Simulation summary

Q: What does PBEsol give for Zr_Ta (site 2 of 2) in triclinic BiTaO4 (1 in 4) (remark: doubtful: the moment doesn't fit the electron count, so bands are partly filled on this k-mesh)?
A: The cell spin magnetic moment is 0.850 Bohr magnetons and the largest local spin magnetic moment μ_spin is 0.148 Bohr magnetons.

Q: What does LDA+U give for Cu_Zn in ordered Mg0.75Zn0.25O in P-43m, No. 215 (1 in 4)?
A: The cell spin magnetic moment is 1 Bohr magnetons and the largest local spin magnetic moment μ_spin is 0.546 Bohr magnetons.